Simulation summary

Mg4Nb2O9 in P-3c1 | GGA-PBEsol | electron effective mass 1.30 m_e
BaSrCa4P2Sb2 in I4mm | r²SCAN | electron effective mass 0.51 m_e
ordered In0.2Al0.8P0.2Sb0.8 in I-4 | r²SCAN | electron effective mass 0.31 m_e
Cs2Rb2ZnBi2 in R-3m | HSE | electron effective mass 0.23 m_e
Zn2HgBe3Te6 in Cm | HSEsol (remark: doubtful) | electron effective mass 0.39 m_e
Tl3SeF in P21/m | r²SCAN | electron effective mass 0.28 m_e
InSiTe3, isolated sheet | GGA-PBEsol | electron effective mass 0.30 m_e
PbLa2SnO6 in R3 | GGA-PBEsol | electron effective mass 1.95 m_e